With r²SCAN, we obtain for Y2Ga2Se [R-3m] a G of 56.6 GPa, a Young's modulus of elasticity of 136 GPa, a Poisson ratio (ν) of 0.21, a theoretical density of 5.89 g/cm³, an inverse volume compressibility of 75.5 GPa and a universal anisotropy factor A$_{U}$ of 0.55.

Calculations on hexagonal Ti$_{4}$InGeC$_{2}$ [P$\bar{6}$m2] with r²SCAN yield a formation energy of -0.84 eV/atom.

Calculations on Sr2Bi3 [Pnna] with r²SCAN+rVV10 yield a real part of the dielectric function at 633 nm of -0.33 and an imaginary relative permittivity (2nk) at 633 nm of 16.

With r²SCAN+rVV10, we obtain for monoclinic MnN$_{2}$F$_{2}$ [C2/m] a magnetic moment of 1.00 μB per atom.

Calculations on cubic SrNi$_{4}$In [F$\bar{4}$3m] with r²SCAN yield a G of 41.0 GPa, a Young's modulus of elasticity of 110 GPa, a Poisson ratio (ν) of 0.34, a theoretical density of 8.02 g/cm³, an inverse volume compressibility of 113 GPa and a universal anisotropy factor A$_{U}$ of 0.11.

Calculations on monoclinic VW$_{2}$Mo$_{2}$ [C2/m] with r²SCAN yield an unscreened Drude plasma frequency ħω_p of 6.92 eV, a minimum principal-axis bare plasma energy ħω_p,min of 6.53 eV, an energy of the lowest-lying plasmon of 10.88 eV, a plasmonic quality factor −ε$_{1}$/ε$_{2}$ at 633 nm of 0.01, a total solar absorptance of an opaque surface of 36 % and a fraction of daylight transmitted by a 10-nm-thick film of 17 %.

Calculations on tetragonal EuMgPb$_{2}$ [P4/mmm] with r²SCAN yield a volume-specific absorption cross-section σ$_{abs}$/V of a small sphere in H₂O (400–700 nm) of 20 μm²/μm³ and a volume-specific absorption cross-section σ$_{abs}$/V of a small sphere in H₂O (700–1350 nm) of 3.5 μm²/μm³.

Calculations on LaTaRu [P4/nmm] with r²SCAN yield a wavelength of the reflectance dip of 470 nm and a reflectance at the dip of 49 %.

Calculations on hexagonal ScNiSn [P$\bar{6}$2m] with r²SCAN yield an imaginary part of the interband dielectric function at 3 eV of 18 and an imaginary part of the interband dielectric function at 5 eV of 8.2.

Calculations on orthorhombic LaO(O$_{2}$) [Cmcm] with r²SCAN yield a m$_{e}$* of 4.50 m0.

Calculations on orthorhombic Sr$_{6}$CuAu$_{2}$ [Pnnm] with r²SCAN yield a principal EFG component V$_{zz}$ at the Cu site of -0.74 ×10²¹ V/m², a copper electric field gradient (EFG) asymmetry parameter of 0.57, a magnitude of the Cu quadrupole coupling constant of 3.91 MHz and a frequency of the uppermost Cu NQR line of 2.06 MHz.

Calculations on trigonal TlBaVF$_{6}$ [P3m1] with r²SCAN+U shifted to the HSE06 gap yield a static index of refraction (electronic only) of 1.68, an electronic part of the relative permittivity (ε$_{el}$) of 2.81, a refractive index at 589 nm of 1.69, a long-wavelength birefringence of 0.028, a birefringence at 589 nm of 0.029 and a V-number of 56.

Calculations on triclinic ZnCo(HPO$_{3}$)$_{2}$·5H$_{2}$O [P$\bar{1}$] with r²SCAN+U shifted to the HSE06 gap yield a static index of refraction (electronic only) of 1.53, an electronic part of the relative permittivity (ε$_{el}$) of 2.35, a refractive index at 589 nm of 1.54, a long-wavelength birefringence of 0.009, a birefringence at 589 nm of 0.010 and a V-number of 66.

Calculations on tetragonal Ag$_{2}$BeSnS$_{4}$ [I$\bar{4}$2m] with r²SCAN yield a m$_{e}$* of 0.22 m0.

With r²SCAN, we obtain for cubic RhIrZnSi [F$\bar{4}$3m] a volume-specific absorption cross-section σ$_{abs}$/V of a small sphere in H₂O (400–700 nm) of 15 μm²/μm³ and a volume-specific absorption cross-section σ$_{abs}$/V of a small sphere in H₂O (700–1350 nm) of 7.0 μm²/μm³.

Calculations on tetragonal Cu$_{2}$InAlTe$_{4}$ [I$\bar{4}$] with r²SCAN + spin-orbit coupling yield a split-off energy Δ$_{so}$ of 0.50 eV, a spin splitting of the valence band of 0.00 meV, a spin splitting Δ$_{CB}$ of 0.00 meV and a linear spin-splitting coefficient of the conduction band of 0.11 eV Å.

Calculations on orthorhombic Sr$_{3}$Ga$_{3}$Al$_{8}$ [Immm] with r²SCAN yield a real part of the dielectric function at 633 nm of -2.9 and an imaginary relative permittivity (2nk) at 633 nm of 28.

Calculations on tetragonal SrMgInGe$_{2}$ [I$\bar{4}$m2] with r²SCAN yield a mean Bader atomic volume of strontium of 20.6 Å³, a mean Bader atomic volume of magnesium of 7.1 Å³, a mean Bader atomic volume of indium of 28.2 Å³ and a mean Bader atomic volume of germanium of 32.6 Å³.

With r²SCAN+rVV10, we obtain for monoclinic NbVSe$_{5}$ [P2$_{1}$/m] a Nb 4d contribution to N(E$_{F}$) in states per eV per Nb atom of 0.49, a V 3d contribution to N(E$_{F}$) in states per eV per V atom of 1.14 and a Se 4p contribution to N(E$_{F}$) in states per eV per Se atom of 0.11.

With r²SCAN, we obtain for monoclinic Mg$_{2}$Ag$_{5}$In$_{3}$ [C2/m] a real part of the dielectric function at 633 nm of -19 and an imaginary relative permittivity (2nk) at 633 nm of 24.

Calculations on tetragonal ScNiRu$_{2}$C [P4/mmm] with r²SCAN yield a C 2p orbital occupancy per atom of 3.3 and an occupied C 2p band centre relative to E$_{F}$ of -5.80 eV.

With r²SCAN, we obtain for rhombohedral CaMg$_{2}$Cu$_{2}$Ge$_{2}$ [R$\bar{3}$m] a Drude plasma frequency of 3.77 eV, a r.m.s. Fermi speed of 7.04 ×10⁵ m/s, an electrical resistivity times electron MFP of 24.7 ×10⁻¹⁶ Ω m², a lowest free-carrier plasma energy of 3.04 eV, a maximum plasma frequency of 4.08 eV and a best-axis ρλ of 21.5 ×10⁻¹⁶ Ω m².

With r²SCAN, we obtain for orthorhombic CaNiSn [Pnma] an imaginary part of the interband dielectric function at 0.5 eV of 63, an imaginary part of the interband dielectric function at 0.75 eV of 40, an imaginary part of the interband dielectric function at 1 eV of 27, an imaginary part of the interband dielectric function at 1.25 eV of 18, an imaginary part of the interband dielectric function at 1.5 eV of 13 and an imaginary part of the interband dielectric function at 2 eV of 9.7.

With r²SCAN, we obtain for FrH5I2O6F4 [P21/c] a principal EFG component V$_{zz}$ at the Fr site of 9.84 ×10²¹ V/m², a francium electric field gradient (EFG) asymmetry parameter of 0.89, a principal EFG component V$_{zz}$ at the I site of -68.0 ×10²¹ V/m², an iodine electric field gradient (EFG) asymmetry parameter of 0.79, a magnitude of the I quadrupole coupling constant of 1131 MHz and a frequency of the uppermost I NQR line of 310 MHz.